Ni10SnP3 (nickel tin phosphide) in P-3m1, trigonal by r²SCAN -> net spin moment 0.00 Bohr magnetons per atom
Hg3TeS2 in C2, monoclinic by r2SCAN+rVV10 -> volume per atom 26.4 Å3/atom
BiInTe3 (bismuth indium telluride) in P21/m, monoclinic, interstitial Cu (Cu_i) by a hydrogen-like model (on r2SCAN+rVV10's band mass) (remark: a hydrogen-like estimate) -> donor level below the CBM (HSE06) 0.01 eV
Zr5Si4 (zirconium silicide) in Pnma, orthorhombic by r²SCAN -> density 5.66 g/cm3, energy above the convex hull of competing phases 8 meV/atom, cohesive energy per atom 6.18 eV/atom, N(EF) 0.43 per eV per atom [measured: Zr5Si4 (P41212): density 5.682 g/cm³ (X-ray)]
Ti3Cu4 in I4/mmm, (001) surface by r²SCAN -> E_surf 2.18 J/m^2
ScRh2F9 in P321 by r²SCAN -> net spin moment 0.00 Bohr magnetons per atom
Ga7AlSi8O28 in P1, triclinic by r²SCAN -> volume per atom 10.9 Å3/atom
CsTmCdSe3 (cesium thulium cadmium selenide) in Cmcm, orthorhombic by r2SCAN+rVV10 -> density 5.93 g/cm3, energy above the convex hull of competing phases 0 meV/atom